{"compound": "trigonal Ge2 Si3 Sn1", "space_group": "P3m1", "method": "LDA", "remark": "without LO-TO splitting", "ω_max(Γ) [1/cm]": 458}
{"compound": "cubic Ag1 Ni2 Sn1", "space_group": "Fm-3m", "method": "WC", "volume [A^3/atom]": 14.2}